{"compound": "Sc2Pd3Ag", "space_group": "P4mm", "system": "+2% biaxial strain in the (001) plane", "method": "MACE-MPA-0 (machine-learned potential)", "atomic volume [Å³ per atom]": 18}
{"compound": "MnCdNi2", "space_group": "I4/mmm, #139", "system": "same cell size and shape as MnCdAl2", "method": "GGA-PBEsol", "net magnetic moment μ [Bohr magnetons per atom]": 0.0}